[DFT (r2SCAN)] NbMn2Al5 (I4/mmm): L* = 77, CIELAB a* = 1, b* = 1, CIELAB chroma C* = 2
[DFT (r2SCAN)] Sr3Al4 (Immm): N_4d(EF) of Sr in states/(eV·Sr atom) = 0.46, N_3p(EF) of Al in states/(eV·Al atom) = 0.59
[r²SCAN+rVV10] K2TlDyI6 (R3) (remark: 4f levels left out): convex hull distance ΔE_hull = 39 meV atom⁻¹, mass per unit volume = 4.41 g cm⁻³, E_form (SOC) = -1.410 eV atom⁻¹
[DFT (r2SCAN)] NpPt3 (P6_3/mmc): formation energy per atom = -0.90 eV atom⁻¹
[DFT (r2SCAN)] ErIrGa (Pnma): elastic modulus c11 = 188 GPa, elastic modulus c12 = 109 GPa, elastic modulus c13 = 93.4 GPa, elastic modulus c22 = 189 GPa, elastic modulus c23 = 138 GPa, elastic modulus c33 = 205 GPa
[hybrid DFT (HSE06)] Rb3HgZn2F9 (P-3m1): calculated bandgap energy = 4.24 eV
[r²SCAN+rVV10] antimony telluride (Sb2Te3) (C2/m): elastic modulus c44 = 22.9 GPa, elastic modulus c55 = 15.9 GPa, elastic modulus c66 = 12.4 GPa, elastic modulus c15 = -5.5 GPa, elastic modulus c25 = 12.5 GPa, elastic modulus c35 = 6.2 GPa
[DFT (r2SCAN)] Sc3RhPd2Sn3 (P-62m): 3d-projected electron count per Sc site in the occupied bands = 1.8, Sc 3d-band center vs. EF (occupied states) = -2.20 eV, 4d-projected electron count per Rh site in the occupied bands = 8.5, Rh 4d-band center vs. EF (occupied states) = -2.82 eV, 4d-projected electron count per Pd site in the occupied bands = 9.3, Pd 4d-band center vs. EF (occupied states) = -3.65 eV
[r²SCAN+rVV10] K2AuTaSe4 (Fddd): 3p-projected electron count per K site in the occupied bands = 6.0, centre of gravity of the occupied K 3p states with respect to the top of the valence band = -13.77 eV, 5d-projected electron count per Au site in the occupied bands = 9.6, centre of gravity of the occupied Au 5d states with respect to the top of the valence band = -3.64 eV, 5d-projected electron count per Ta site in the occupied bands = 3.8, 4p-projected electron count per Se site in the occupied bands = 4.7
[DFT (r2SCAN)] CsMo3S3 (P6_3/m): Bader partial charge averaged over Cs sites = 0.84 e, Bader partial charge averaged over Mo sites = 0.77 e, Bader partial charge averaged over S sites = -1.05 e
[r²SCAN+rVV10] BaGa2Se4 (Cccm): mean atoms-in-molecules (AIM) basin volume for Ba = 27.7 Å³, mean atoms-in-molecules (AIM) basin volume for Ga = 13.9 Å³, mean atoms-in-molecules (AIM) basin volume for Se = 35.2 Å³
[r²SCAN+rVV10] Ba5SrBi4 (C2/m): elastic modulus c11 = 34.4 GPa, elastic modulus c12 = 23.1 GPa, elastic modulus c13 = 9.7 GPa, elastic modulus c22 = 45.3 GPa, elastic modulus c23 = 17.8 GPa, elastic modulus c33 = 54.0 GPa
[DFT (r2SCAN)] Sr2Rh3Cu (R-3m): Rh–Cu nearest-neighbor distance = 2.70 Å, Sr–Rh nearest-neighbor distance = 3.17 Å
[r²SCAN+U] Ag2Ni3F8 (C2/m): conduction-band effective mass at 4° from the a axis = 0.51 mₑ, me* perpendicular to that axis = 0.55 mₑ
[r²SCAN+U+rVV10] Ni(AsF6)2 (P-1): abs(CQ) for As = 26.6 MHz, maximum arsenic nuclear quadrupole resonance (NQR) frequency = 13.4 MHz
[DFT (r2SCAN)] HfTiTa14 (Cmmm): ε2^inter(0.5 eV) = 105, ε2^inter(0.75 eV) = 33, ε2^inter(1 eV) = 17, ε2^inter(1.25 eV) = 12, ε2^inter(1.5 eV) = 8.8, ε2^inter(2 eV) = 6.1